First-principles data

hexagonal TaNb2V3N6 (space group P-6, hexagonal) by DFT-PBE (remark: doubtful: it includes the strain energy of another functional's geometry) => TaVN2–NbVN2 mixing energy (P-6 endmembers as reference) 4.561 meV per atom